Relaxed structures from a DFT study of the O vacancy at the threading mixed (a+c) dislocation in ZnO (P63mc)

They can include metastable forms and reference structures, such as a clean host or a free molecule. Learned potentials proposed many of the starting structures, and made any amorphous part.

The defect in the dipole's cell (O335Zn336, charge +1, net moment 1 μB), relaxed in r2SCAN:
671
Lattice="19.4025 -19.5811 2.2742 19.1206 19.5811 -3.3933 0 0 10.4225" pbc="T T T"
O 21.906 9.299 -1.956
O 17.096 12.113 -2.018
O 23.555 12.124 -1.985
O 15.582 15.009 -1.967
O 20.344 12.107 -1.931
O 18.881 14.922 -1.828
O 22.126 14.928 -1.821
Zn 28.375 7.523 -1.703
Zn 13.817 10.281 -1.668
Zn 26.735 10.26 -1.592
O 17.642 17.729 -1.612
O 20.86 17.717 -1.61
Zn 15.459 13.076 -1.475
Zn 25.177 7.484 -1.399
Zn 17.025 10.212 -1.433
Zn 23.524 10.26 -1.379
Zn 25.182 13.062 -1.4
Zn 26.932 4.74 -1.312
Zn 18.704 7.418 -1.314
Zn 21.968 7.455 -1.273
Zn 20.286 10.228 -1.33
Zn 18.714 13.018 -1.305
Zn 21.961 13.04 -1.284
Zn 17.245 15.826 -1.188
Zn 20.532 4.667 -1.103
Zn 23.768 4.681 -1.13
Zn 20.511 15.824 -1.131
Zn 35.731 0.903 -0.977
Zn 32.538 1.266 -0.952
Zn 28.901 2.107 -0.986
Zn 25.752 1.917 -0.877
Zn 19.269 18.62 -0.895
Zn 19.358 1.907 -0.825
Zn 22.558 1.904 -0.825
Zn 30.642 -0.517 -0.709
O 32.835 4.722 -0.698
Zn 21.328 -0.888 -0.49
Zn 24.524 -0.889 -0.512
Zn 27.69 -0.836 -0.519
O 8.444 1.943 -0.525
O 11.648 1.889 -0.542
Zn 34.567 3.749 -0.468
O 7.21 4.705 -0.296
Zn 26.579 -3.671 -0.168
Zn 13.007 0.563 -0.229
O 31.697 -4.403 -0.13
O 10.547 4.625 -0.135
O 9.026 7.475 -0.092
Zn 29.87 -3.56 0.029
Zn 3.637 0.917 0.022
Zn 6.839 0.934 0.003
Zn 10.022 0.881 -0.01
O 10.695 10.316 0.049
Zn 28.38 -6.439 0.149
Zn 17.034 -3.735 0.146
Zn 5.575 3.733 0.236
O 29.939 4.771 0.168
O 12.307 7.384 0.16
Zn 8.828 3.714 0.297
O 13.958 4.404 0.344
O 28.31 7.52 0.262
O 13.87 10.305 0.329
Zn 7.359 6.538 0.426
O 26.677 10.29 0.377
Zn 31.617 -6.338 0.464
Zn 12.124 3.573 0.506
Zn 31.622 3.914 0.538
O 15.477 7.361 0.478
O 15.504 13.113 0.516
O 12.35 -4.709 0.642
Zn 10.594 6.466 0.595
O 25.146 7.482 0.569
O 17.059 10.231 0.556
O 23.494 10.282 0.595
O 25.125 13.113 0.574
Zn 15.585 -6.555 0.689
O 33.826 -1.724 0.712
O 26.9 4.704 0.653
Zn 29.98 6.648 0.745
O 18.729 7.405 0.673
O 21.967 7.445 0.704
O 20.287 10.244 0.65
O 18.72 13.058 0.678
O 21.934 13.082 0.694
O 10.741 -7.469 0.813
O 17.257 4.55 0.771
O 23.77 4.646 0.846
Zn 12.233 9.274 0.787
O 17.259 15.891 0.803
Zn 33.318 -3.655 0.889
O 20.548 4.623 0.883
Zn 13.828 6.324 0.929
Zn 28.347 9.389 0.853
O 20.487 15.884 0.852
Zn 14.021 -9.32 0.958
Zn 14.05 -3.897 1.049
O 35.727 1.009 1.009
O 32.545 1.375 1.011
O 28.959 1.989 0.977
Zn 13.801 12.19 0.955
O 25.794 1.858 1.101
Zn 26.795 6.601 1.129
Zn 15.403 9.261 1.065
Zn 25.132 9.354 1.15
O 19.226 18.688 1.085
O 7.591 -7.468 1.196
Zn 12.425 -6.57 1.227
O 9.291 -4.679 1.212
O 30.621 -0.569 1.232
O 16.169 1.719 1.176
O 19.381 1.833 1.161
O 22.59 1.849 1.157
Zn 17.082 6.472 1.249
Zn 18.661 9.296 1.247
Zn 17.07 12.099 1.2
Zn 15.57 14.941 1.238
Zn 15.585 3.626 1.349
Zn 28.53 3.87 1.283
Zn 23.595 6.542 1.34
Zn 21.915 9.327 1.279
Zn 20.336 12.104 1.299
Zn 23.566 12.132 1.253
Zn 10.815 -9.309 1.429
Zn 35.506 -0.915 1.421
Zn 20.356 6.525 1.376
Zn 18.871 14.889 1.394
Zn 22.116 14.908 1.411
O 6.193 -4.636 1.47
O 11.322 -1.94 1.511
O 14.917 -1.384 1.545
O 21.35 -0.959 1.494
O 24.558 -0.953 1.469
O 27.718 -0.923 1.452
Zn 25.388 3.749 1.505
O 34.495 3.891 1.494
O 18.124 -1.019 1.554
Zn 32.506 -0.617 1.6
Zn 18.908 3.729 1.551
Zn 22.174 3.741 1.585
Zn 17.638 17.665 1.618
Zn 20.843 17.679 1.618
Zn 9.244 -6.56 1.713
O 4.952 -1.833 1.745
O 8.156 -1.819 1.651
O 12.967 0.593 1.727
Zn 10.942 -3.829 1.763
O 23.361 -3.748 1.781
O 26.627 -3.744 1.823
Zn 27.442 1 1.799
Zn 30.668 1.481 1.813
Zn 34.215 1.981 1.825
O 20.141 -3.756 1.86
Zn 17.824 0.907 1.921
Zn 20.996 0.948 1.897
Zn 24.206 0.952 1.869
O 20.113 -14.895 2.036
O 23.339 -14.886 1.953
O 21.908 -6.544 2.031
O 25.151 -6.535 2.002
O 29.957 -3.651 2.034
O 3.655 0.961 2.004
O 6.865 0.986 1.983
O 10.041 0.958 1.963
O 21.89 -12.117 2.112
O 25.14 -12.099 2.076
O 23.568 -9.326 2.096
O 26.832 -9.302 2.135
O 28.423 -6.478 2.137
O 16.971 -3.879 2.107
Zn 7.814 -3.707 2.087
Zn 14.851 0.633 2.096
O 20.34 -9.341 2.211
O 18.696 -6.589 2.229
Zn 4.622 -3.721 2.226
Zn 22.963 -1.851 2.209
Zn 26.159 -1.845 2.212
Zn 29.377 -1.741 2.172
O 5.597 3.781 2.221
Zn 19.828 -18.691 2.341
O 16.955 -14.833 2.26
O 18.682 -12.095 2.294
Zn 19.767 -1.856 2.269
Zn 13.039 -1.439 2.333
Zn 9.816 -0.967 2.339
O 8.87 3.783 2.288
Zn 16.582 -1.969 2.369
Zn 6.576 -0.917 2.422
O 31.434 3.619 2.385
O 7.38 6.578 2.409
Zn 21.751 -15.88 2.541
O 17.114 -9.333 2.496
O 31.678 -6.331 2.467
Zn 21.77 -4.644 2.523
Zn 24.987 -4.631 2.493
Zn 3.355 -0.937 2.472
O 12.207 3.678 2.51
Zn 28.277 -4.559 2.613
O 10.636 6.505 2.583
Zn 18.565 -15.904 2.674
Zn 23.529 -13.059 2.673
O 15.474 -12.089 2.652
Zn 25.199 -10.238 2.727
Zn 23.538 -7.444 2.672
Zn 26.777 -7.411 2.709
O 15.494 -6.543 2.654
Zn 18.634 -4.689 2.707
Zn 11.726 1.744 2.677
Zn 2.058 1.852 2.731
Zn 5.268 1.883 2.697
Zn 8.482 1.876 2.707
Zn 33.084 4.666 2.653
O 29.898 6.484 2.704
Zn 20.318 -13.08 2.777
Zn 21.981 -10.268 2.772
Zn 28.437 -10.233 2.828
Zn 20.353 -7.469 2.795
O 12.276 9.28 2.783
O 28.276 9.301 2.819
O 13.925 -9.302 2.924
Zn 30.028 -7.366 2.91
O 13.852 -3.664 2.908
O 33.396 -3.573 2.894
Zn 7.228 4.674 2.929
O 13.883 6.325 2.933
Zn 17.152 -13.04 3.045
Zn 18.783 -10.255 2.971
Zn 31.582 -4.421 3.048
O 13.856 12.19 2.958
Zn 17.169 -7.466 3.095
Zn 10.529 4.58 3.076
O 26.725 6.521 3.098
Zn 9.001 7.466 3.126
O 15.446 9.246 3.062
O 25.092 9.313 3.119
O 12.316 -12.048 3.16
O 12.334 -6.502 3.196
Zn 15.507 -4.655 3.199
O 17.119 6.433 3.239
O 18.682 9.278 3.232
O 17.103 12.104 3.193
O 23.556 12.126 3.226
O 15.609 14.98 3.243
Zn 15.596 -10.245 3.33
O 28.437 3.744 3.25
O 23.559 6.485 3.316
O 21.906 9.301 3.255
Zn 10.65 10.313 3.264
O 20.346 12.108 3.28
O 10.739 -9.277 3.395
O 35.458 -0.852 3.395
O 15.65 3.549 3.356
Zn 30.163 4.675 3.438
O 20.355 6.481 3.357
Zn 12.242 7.369 3.368
O 18.885 14.924 3.383
O 22.127 14.931 3.39
Zn 13.986 -13.016 3.488
O 18.918 3.663 3.542
O 25.327 3.665 3.482
Zn 13.843 4.401 3.524
Zn 28.391 7.477 3.498
Zn 13.817 10.276 3.543
Zn 14.009 -7.454 3.565
O 32.468 -0.545 3.57
O 22.145 3.67 3.568
Zn 26.744 10.247 3.619
O 17.632 17.739 3.605
O 20.855 17.722 3.601
O 9.163 -6.498 3.681
O 10.802 -3.698 3.727
Zn 15.416 7.349 3.69
Zn 15.466 13.055 3.743
Zn 12.42 -10.197 3.798
O 24.142 0.868 3.85
O 27.346 0.899 3.786
O 30.548 1.276 3.765
O 34.19 2.113 3.807
Zn 25.173 7.488 3.815
Zn 17.028 10.206 3.78
Zn 23.524 10.262 3.832
Zn 25.187 13.058 3.812
Zn 12.51 -4.665 3.889
Zn 33.827 -1.865 3.864
O 17.784 0.836 3.898
O 20.953 0.87 3.876
Zn 26.909 4.754 3.905
Zn 18.703 7.416 3.898
Zn 21.964 7.458 3.938
Zn 20.285 10.23 3.881
Zn 18.716 13.02 3.905
Zn 21.962 13.042 3.928
Zn 17.217 4.603 3.979
Zn 17.252 15.828 4.026
Zn 10.843 -7.436 4.061
O 7.727 -3.63 4.06
O 14.772 0.579 4.055
Zn 20.526 4.667 4.109
Zn 23.754 4.684 4.082
Zn 20.514 15.827 4.081
O 4.567 -3.658 4.204
O 19.72 -1.929 4.248
O 22.923 -1.92 4.189
O 26.131 -1.92 4.193
O 29.312 -1.893 4.175
Zn 35.706 0.914 4.236
Zn 32.471 1.365 4.224
Zn 28.857 2.078 4.221
O 19.834 -18.637 4.325
O 16.587 -2.095 4.345
O 12.957 -1.315 4.296
O 9.727 -0.877 4.326
Zn 25.74 1.915 4.322
Zn 19.265 18.623 4.318
Zn 7.635 -7.453 4.444
O 6.504 -0.843 4.403
Zn 30.69 -0.599 4.415
Zn 16.15 1.854 4.385
Zn 19.355 1.906 4.386
Zn 22.552 1.904 4.384
O 21.757 -15.834 4.522
Zn 9.326 -4.709 4.46
O 21.713 -4.688 4.499
O 24.962 -4.67 4.477
O 3.3 -0.872 4.452
O 18.549 -15.839 4.65
O 23.514 -7.452 4.65
O 28.287 -4.609 4.613
O 32.904 4.801 4.591
O 23.529 -13.023 4.652
O 21.953 -10.25 4.746
O 25.201 -10.22 4.708
O 26.79 -7.418 4.697
Zn 6.192 -4.654 4.71
O 18.538 -4.75 4.674
Zn 21.327 -0.889 4.721
Zn 24.524 -0.89 4.698
Zn 27.696 -0.844 4.683
O 2.001 1.908 4.711
O 5.221 1.938 4.677
O 8.444 1.943 4.687
O 11.649 1.89 4.67
O 20.295 -13.042 4.751
O 28.467 -10.215 4.818
O 20.291 -7.483 4.764
Zn 11.244 -2.067 4.753
Zn 14.888 -1.299 4.779
Zn 18.108 -0.909 4.776
Zn 34.59 3.796 4.799
O 18.726 -10.246 4.939
O 30.082 -7.366 4.911
Zn 8.121 -1.87 4.882
O 7.21 4.705 4.916
O 17.097 -12.999 5.008
Zn 23.335 -3.687 5.007
Zn 26.577 -3.679 5.04
Zn 4.928 -1.868 4.975
Zn 13.008 0.564 4.985
Zn 18.266 -17.737 5.1
O 17.074 -7.503 5.062
O 31.691 -4.419 5.079
Zn 20.14 -3.676 5.092
O 10.548 4.625 5.077
O 9.027 7.475 5.119
Zn 23.382 -14.916 5.186
Zn 25.131 -6.491 5.233
O 15.35 -4.768 5.154
Zn 29.861 -3.583 5.238
Zn 3.635 0.918 5.234
Zn 6.839 0.935 5.215
Zn 10.023 0.882 5.202
Zn 20.187 -14.931 5.277
Zn 21.932 -12.12 5.35
Zn 25.149 -12.102 5.307
O 15.51 -10.263 5.295
Zn 23.577 -9.301 5.331
Zn 21.914 -6.492 5.266
O 10.696 10.316 5.261
Zn 26.812 -9.287 5.362
Zn 28.376 -6.451 5.36
Zn 17.031 -3.74 5.357
Zn 5.576 3.733 5.448
O 30.077 4.66 5.445
O 12.308 7.385 5.372
Zn 17.057 -14.891 5.489
O 13.895 -13.05 5.45
Zn 18.762 -12.107 5.541
Zn 20.38 -9.315 5.453
O 13.896 -7.511 5.529
Zn 18.735 -6.532 5.472
Zn 8.828 3.715 5.509
O 28.326 7.489 5.466
O 13.87 10.306 5.539
O 13.958 4.406 5.556
Zn 7.36 6.538 5.638
O 26.685 10.278 5.589
Zn 17.187 -9.336 5.739
Zn 31.613 -6.353 5.675
Zn 12.125 3.574 5.718
O 15.477 7.362 5.69
O 15.499 13.123 5.733
O 12.324 -10.269 5.762
Zn 31.731 3.769 5.792
Zn 10.594 6.466 5.807
O 25.156 7.475 5.785
O 17.058 10.235 5.769
O 23.497 10.279 5.807
O 25.128 13.108 5.785
Zn 15.58 -12.119 5.886
Zn 15.583 -6.575 5.902
O 12.338 -4.73 5.851
O 33.839 -1.766 5.871
O 26.916 4.698 5.874
Zn 30.007 6.588 5.875
O 18.73 7.407 5.885
O 21.969 7.445 5.916
O 20.288 10.244 5.862
O 18.719 13.058 5.888
O 21.934 13.081 5.905
O 10.742 -7.496 6.025
O 17.257 4.552 5.982
Zn 12.233 9.274 5.999
O 17.254 15.888 6.015
Zn 33.341 -3.719 6.057
O 20.548 4.625 6.095
O 23.771 4.647 6.059
Zn 13.828 6.325 6.141
Zn 28.355 9.362 6.051
O 20.485 15.884 6.064
Zn 14.012 -9.344 6.17
O 35.643 1.023 6.232
O 28.916 1.934 6.195
O 32.305 1.934 6.167
Zn 13.8 12.189 6.17
Zn 14.044 -3.934 6.253
O 25.773 1.857 6.306
Zn 26.808 6.597 6.347
Zn 15.404 9.262 6.277
O 19.225 18.688 6.296
Zn 12.449 -12.099 6.404
O 7.594 -7.478 6.409
Zn 12.421 -6.589 6.441
O 9.292 -4.689 6.424
O 30.683 -0.647 6.402
O 16.166 1.722 6.387
O 19.378 1.835 6.372
O 22.582 1.851 6.367
Zn 28.546 3.833 6.439
Zn 25.135 9.351 6.36
Zn 17.067 12.105 6.413
Zn 17.083 6.473 6.46
Zn 18.661 9.299 6.459
Zn 21.916 9.327 6.49
Zn 20.335 12.104 6.51
Zn 23.567 12.131 6.464
Zn 15.553 14.956 6.452
Zn 10.825 -9.34 6.638
Zn 35.485 -0.917 6.627
Zn 15.585 3.628 6.561
Zn 20.357 6.527 6.588
Zn 23.597 6.543 6.55
Zn 18.868 14.887 6.607
Zn 22.115 14.908 6.622
O 6.195 -4.639 6.682
O 11.325 -1.947 6.723
O 21.352 -0.957 6.705
O 24.561 -0.951 6.681
O 27.729 -0.923 6.663
Zn 25.39 3.75 6.712
O 14.924 -1.369 6.759
O 18.128 -1.016 6.765
Zn 18.907 3.731 6.763
Zn 22.173 3.743 6.798
O 34.461 3.935 6.774
Zn 17.64 17.661 6.825
Zn 20.843 17.678 6.83
Zn 9.25 -6.572 6.923
O 8.157 -1.822 6.863
Zn 32.448 -1.043 6.91
O 12.963 0.59 6.94
Zn 10.942 -3.836 6.975
O 23.364 -3.747 6.992
O 26.632 -3.745 7.034
O 4.951 -1.832 6.957
Zn 27.389 0.99 7.027
Zn 30.576 1.262 6.954
Zn 34.132 2.008 7.005
O 18.195 -17.672 7.079
O 20.143 -3.753 7.071
Zn 17.821 0.91 7.131
Zn 20.99 0.948 7.108
Zn 24.19 0.952 7.081
O 20.119 -14.892 7.25
O 23.34 -14.886 7.165
O 21.909 -6.542 7.242
O 25.152 -6.535 7.214
O 29.961 -3.652 7.246
O 3.644 0.963 7.216
O 6.862 0.986 7.194
O 10.039 0.956 7.174
O 21.894 -12.116 7.323
O 25.142 -12.099 7.288
O 23.569 -9.325 7.308
O 26.833 -9.303 7.347
O 28.425 -6.481 7.349
O 16.971 -3.874 7.319
Zn 7.818 -3.711 7.298
Zn 14.848 0.637 7.308
O 20.343 -9.338 7.423
O 18.698 -6.584 7.439
Zn 4.625 -3.721 7.438
Zn 22.964 -1.851 7.419
Zn 26.158 -1.851 7.416
Zn 29.351 -1.765 7.392
O 5.593 3.78 7.433
O 16.967 -14.823 7.459
O 18.691 -12.088 7.507
Zn 19.769 -1.854 7.48
Zn 13.047 -1.454 7.542
Zn 9.82 -0.97 7.549
O 8.868 3.783 7.5
Zn 19.823 -18.692 7.556
Zn 16.586 -1.964 7.577
Zn 6.578 -0.919 7.634
O 7.38 6.578 7.621
O 17.119 -9.32 7.705
O 31.679 -6.33 7.679
Zn 21.772 -4.642 7.734
Zn 24.989 -4.632 7.705
Zn 3.354 -0.937 7.684
O 12.207 3.678 7.722
Zn 21.754 -15.88 7.755
Zn 28.278 -4.566 7.828
Zn 32.963 4.757 7.785
O 10.636 6.505 7.794
O 29.889 6.578 7.848
Zn 18.568 -15.899 7.881
Zn 23.531 -13.059 7.885
O 15.485 -12.061 7.852
Zn 25.2 -10.238 7.939
Zn 23.539 -7.443 7.884
Zn 26.777 -7.412 7.922
O 15.493 -6.534 7.866
Zn 18.635 -4.685 7.917
Zn 11.724 1.743 7.888
Zn 2.042 1.851 7.94
Zn 5.263 1.882 7.908
Zn 8.48 1.875 7.918
Zn 20.321 -13.077 7.99
Zn 21.982 -10.266 7.983
Zn 28.438 -10.233 8.041
Zn 20.354 -7.466 8.006
O 12.276 9.283 7.995
O 28.272 9.33 8.021
O 13.923 -9.292 8.134
Zn 30.029 -7.367 8.124
O 13.845 -3.659 8.104
O 33.386 -3.542 8.076
Zn 7.225 4.674 8.14
O 13.884 6.326 8.144
Zn 17.152 -13.028 8.245
Zn 18.784 -10.248 8.182
O 13.854 12.194 8.17
Zn 17.169 -7.456 8.306
Zn 31.59 -4.423 8.267
Zn 10.528 4.58 8.287
O 26.741 6.518 8.318
Zn 9.001 7.468 8.338
O 15.445 9.248 8.273
O 25.094 9.31 8.33
O 12.324 -12.03 8.363
O 12.33 -6.497 8.409
Zn 15.506 -4.643 8.41
O 28.487 3.749 8.408
O 18.68 9.28 8.443
Zn 15.599 -10.228 8.539
O 17.12 6.435 8.45
O 23.564 6.481 8.526
Zn 10.652 10.319 8.475
O 10.733 -9.275 8.603
O 35.448 -0.862 8.601
O 15.652 3.551 8.568
O 20.357 6.481 8.569
Zn 12.242 7.371 8.58
Zn 14 -12.976 8.714
O 25.348 3.664 8.69
Zn 13.843 4.402 8.736
Zn 30.04 4.866 8.664
Zn 14.008 -7.446 8.775
O 32.413 -0.63 8.779
O 18.922 3.665 8.754
O 22.154 3.671 8.781
O 9.16 -6.499 8.89
O 10.801 -3.699 8.939
O 30.631 1.375 8.916
Zn 15.417 7.351 8.901
Zn 12.417 -10.189 9.006
O 27.383 0.924 9.013
O 34.197 2.067 8.973
Zn 12.512 -4.661 9.103
O 17.786 0.838 9.109
O 20.958 0.873 9.088
O 24.155 0.873 9.063
Zn 33.852 -1.872 9.162
Zn 17.219 4.605 9.191
Zn 10.839 -7.437 9.27
O 7.726 -3.631 9.27
O 14.771 0.584 9.269
O 4.567 -3.66 9.416
O 22.925 -1.918 9.399
O 26.133 -1.912 9.396
O 29.32 -1.859 9.379
O 19.804 -18.629 9.54
O 19.721 -1.927 9.459
O 12.959 -1.317 9.506
O 9.727 -0.877 9.536
O 16.589 -2.091 9.555
O 6.504 -0.844 9.614
Zn 16.151 1.857 9.597
O 21.748 -15.834 9.735
Zn 7.638 -7.463 9.651
Zn 9.325 -4.712 9.671
O 21.715 -4.686 9.71
O 24.966 -4.666 9.689
O 3.3 -0.873 9.663
O 28.296 -4.593 9.825
O 18.523 -15.834 9.86
O 23.529 -13.024 9.863
O 25.203 -10.218 9.92
O 23.517 -7.451 9.861
O 26.794 -7.412 9.909
Zn 6.192 -4.658 9.921
O 18.54 -4.746 9.884
O 2.005 1.908 9.919
O 5.223 1.938 9.887
O 20.294 -13.044 9.964
O 21.955 -10.25 9.957
O 28.469 -10.212 10.029
O 20.293 -7.48 9.975
Zn 11.245 -2.066 9.963
Zn 14.891 -1.294 9.987
Zn 18.109 -0.906 9.988
O 30.085 -7.359 10.124
Zn 8.121 -1.872 10.093
O 17.096 -12.988 10.213
O 18.728 -10.241 10.151
Zn 23.337 -3.685 10.219
Zn 4.928 -1.87 10.186
Zn 18.222 -17.734 10.301
O 17.075 -7.49 10.273
Zn 20.142 -3.674 10.303
Zn 23.376 -14.918 10.397
Zn 25.133 -6.487 10.444
O 15.345 -4.749 10.365
Zn 20.173 -14.935 10.486
Zn 25.149 -12.101 10.518
O 15.516 -10.241 10.506
Zn 23.578 -9.3 10.542
Zn 21.916 -6.49 10.478
Zn 21.932 -12.121 10.561
Zn 26.814 -9.282 10.573
Zn 17.052 -14.871 10.72
O 13.895 -12.96 10.686
Zn 18.765 -12.102 10.749
Zn 20.384 -9.313 10.664
O 13.9 -7.49 10.739
Zn 18.74 -6.526 10.685
O 12.321 -10.214 10.971
Zn 17.196 -9.32 10.951
Zn 15.607 -12.088 11.109
Zn 12.436 -12.028 11.62
O 18.202 -17.671 12.277
